First-principles data

t-HfO2 (110) slab in vacuum (P42/nmc, 6 cation layers), Miller indices referred to a 3.6 × 3.6 × 5.2 Å cell, 2 H2O adsorbed per 26 Å² surface cell on each side
functional: r²SCAN+rVV10
remark: not checked against measurements; it may have no barrier to the lower form; the bare film was held to its symmetry; sensitive to the arrangement of H; only metastable
change in ionisation energy from the bare film (from the bulk band edge, mean of both faces): -2.35 eV

a free-standing (101) film of 5 cation layers cut from tetragonal (P42/nmc) ZrO2, indexed on a 3.6 × 3.6 × 5.2 Å cell, with 6 H2O taken up on each face per 45 Å² cell
functional: one-shot HSE06 on r²SCAN+rVV10 orbitals and geometries
remark: not checked against measurements; some molecules are loosely bound and turn easily; sensitive to the arrangement of H
change in ionisation energy from the bare film (from the bulk band edge, mean of both faces): -1.79 eV